First-principles data

formula, symmetry, theory, calculated band gap [eV]
SrZn(CO3)2, R-3, HSE, 6.1
Sb4Te2SeS3, Pmc21, DD-r2SCANH with spin-orbit coupling, 0.9